Calculated properties

According to r2SCAN, the Sc–Zr complex (Sc$_{\mathrm{Al}}$–Zr$_{\mathrm{Al}}$) in wurtzite AlN (charge +1, atom: N with 2 Al at 1.88 to 1.89 Å, 1 Zr at 2.03 Å and 1 Sc at 2.10 Å, 2.0 Å from the defect) has a ground-state q$_{Bader}$(N) of -2.05 e and a Δq$_{Bader}$(N) relative to the pristine bulk of 0.35 e.